At the rigid-ion Morse (force field) level, tetragonal Ba2ZrSnO6 (space group No. 123) (+1.5% biaxial strain in the (100) plane) shows an E_strain of 6.896 meV per atom and a half-trace of the in-plane stress tensor (compression negative) of 4.929 GPa.